DFT results

With EAM (force field), we obtain for AlMg4 (Immm) a bulk modulus B of 41 GPa.

Calculations on MgHgZn2S4 (P-4m2) with HISS yield a bulk modulus B of 72 GPa.

With rVV10, we obtain for PbAs2S4 (R-3m) a bulk modulus B of 44 GPa.

With vdW-DF-C09, we obtain for MgS4SiTl2 (I-42m) a bulk modulus B of 37 GPa.